Computed values

- rhombohedral NbS2 (niobium disulphide) [R-3m], biaxial ε∥ = -1%, (0001) plane: HSE06+D3(BJ) calculated bandgap energy 0.00 eV [lab value: unstrained NbS2 (2H, P63/mmc): band gap 0 eV (a metal, no gap)]